{"compound": "amorphous Ta2O5 with 4.7 OH/nm²", "system": "reaction [C4H9S]* + Ru(tmm)(CO)3 → [C4H9S]Ru(tmm)(CO)2* + CO (Ru(tmm)(CO)3 = tricarbonyl(trimethylenemethane)ruthenium) at a full inhibitor layer of butanethiol (bound by BuSH + OH* → C4H9S* + H2O; 3.1 per nm²), less one molecule per cell,, in-plane cell area 1.27 nm²", "method": "ωB97M-V//r²SCAN+rVV10", "remark": "not checked against measurements; one patch of a glass that a learned potential made; the slab has a lower form", "final-state energy with products adsorbed, relative to reactants at infinite separation [eV]": 0.40, "net reaction energy with reactants and products at infinite separation [eV]": 0.56}
{"compound": "hydrolysis of the Ge–Si bond in the SiGe cluster model GeH(GeH3)(SiH3)-SiH3 by H2O in aqueous solution", "system": "direct pathway with no adduct intermediate, in pure water, 3 extra water molecules treated explicitly", "method": "r²SCAN-D4/SMD//B3LYP-D4", "remark": "this method missed its lab check; in ωB97M-V/SMD it lies below a neighboring minimum, so is no barrier from that side", "G(TS2, 2 H transfers) − G(separated reactants) at 25 °C [kJ mol⁻¹]": 182.3}
{"compound": "the gas-phase dissociation TiCl3(NCO) → TiCl2(NCO) + Cl", "method": "ωB97M-V//ωB97X-D3(BJ)", "remark": "not checked against measurements", "energy required to break the bond at T = 0 K [eV]": 3.68}
{"compound": "gaseous StBu", "system": "name: tert-butanethiyl radical", "method": "CCSD(T)//ωB97X-D3(BJ)", "electron affinity E(optimized neutral) − E(optimized anion) [eV]": 2.07}